Calculations on SnPtTe<sub>4</sub> in P2/m with HSE06 yield a computed band gap with SOC of 0.00 eV.
Calculations on PbCuCmSe<sub>3</sub> in Cmcm with r2SCAN+rVV10 yield a computed band gap with SOC of 1.14 eV.
With HSE06, we obtain for BaSbAs<sub>2</sub> in C2/m a computed band gap with SOC of 0.00 eV.
Calculations on PuFeH5 in Immm with r2SCAN yield a computed band gap with SOC of 0.00 eV.
With r2SCAN+rVV10, we obtain for BiSnBa in Cmcm a computed band gap with SOC of 0.00 eV.
With r2SCAN+rVV10, we obtain for Y5Ge2Bi2 in Cmce a computed band gap with SOC of 0.00 eV.
Calculations on NiVTa in Imma with r2SCAN yield a computed band gap with SOC of 0.00 eV.
Calculations on Ir<sub>2</sub>Zr in I4<sub>1</sub>/amd with r2SCAN yield a computed band gap with SOC of 0.00 eV. Experiment gives Ir2Zr (Laves, Fd-3m) a band gap of 0 eV (a metal, no gap).
Calculations on SrMg2Pt4Ge4 in I-42m with r2SCAN yield a computed band gap with SOC of 0.00 eV.
Calculations on Au<sub>2</sub>Pd<sub>7</sub>La<sub>3</sub> in R-3m with r2SCAN yield a computed band gap with SOC of 0.00 eV.
Calculations on PtTi<sub>10</sub>Sb<sub>5</sub> in I422 with r2SCAN yield a computed band gap with SOC of 0.00 eV.
With HSE06, we obtain for Sn<sub>2</sub>AgLiS<sub>4</sub> in Fmm2 a computed band gap with SOC of 0.00 eV.
Calculations on Al<sub>7</sub>Pt<sub>16</sub>Zr<sub>6</sub> in Fm-3m with r2SCAN yield a computed band gap with SOC of 0.00 eV.
Calculations on Au<sub>3</sub>Sb in Pmmn with HSE06 yield a computed band gap with SOC of 0.00 eV.
Calculations on FeVTa<sub>6</sub> in I4/mmm with r2SCAN yield a computed band gap with SOC of 0.00 eV.
With HSE06, we obtain for PdNb<sub>2</sub>Te<sub>6</sub> in C2/m a computed band gap with SOC of 0.00 eV.
Calculations on Ag<sub>2</sub>Cs<sub>3</sub>I<sub>7</sub> in I4/mmm with HSE06 yield a computed band gap with SOC of 0.00 eV.
Calculations on Zn<sub>5</sub>Pt<sub>2</sub>Ba<sub>5</sub> in C2/m with r2SCAN yield a computed band gap with SOC of 0.00 eV.
With r2SCAN, we obtain for Zn<sub>3</sub>PtLa<sub>2</sub>Ge<sub>4</sub> in P-4m2 a computed band gap with SOC of 0.00 eV.
With r2SCAN, we obtain for Ir<sub>4</sub>CaSi<sub>2</sub> in P4<sub>2</sub>/mnm a computed band gap with SOC of 0.00 eV.
With r2SCAN, we obtain for B2 IrLu in Pm-3m a computed band gap with SOC of 0.00 eV.
Calculations on BiAuCa in R3m with HSE06 yield a computed band gap with SOC of 0.00 eV.
Calculations on AuCo<sub>6</sub>La<sub>12</sub> in Im-3 with r2SCAN yield a computed band gap with SOC of 0.00 eV.
Calculations on Nb<sub>4</sub>IrS<sub>8</sub> in P6<sub>3</sub>/mmc with HSE06 yield a computed band gap with SOC of 0.00 eV.
With r2SCAN, we obtain for Sn<sub>2</sub>Pt<sub>9</sub>Y in P4/mmm a computed band gap with SOC of 0.00 eV.
Calculations on ScCuCsTe<sub>3</sub> in P2<sub>1</sub>/m with r2SCAN+rVV10 yield a computed band gap with SOC of 0.00 eV.
Calculations on AuAm₂P₂O in C2/m with r2SCAN yield a computed band gap with SOC of 0.00 eV.
With r2SCAN, we obtain for SnRh<sub>6</sub>Mn<sub>5</sub> in Immm a computed band gap with SOC of 0.00 eV.
Calculations on PtSn5Se4 in I4/mmm with r2SCAN+rVV10 yield a computed band gap with SOC of 0.00 eV.
Calculations on TaYC<sub>2</sub> in R-3m with HSE06 yield a computed band gap with SOC of 0.00 eV.
With r2SCAN+U, we obtain for Pu<sub>4</sub>NaBr<sub>10</sub> in I4/m a computed band gap with SOC of 0.00 eV.
Calculations on C18H16IS8 in P-1 with r2SCAN+rVV10 yield a computed band gap with SOC of 0.00 eV.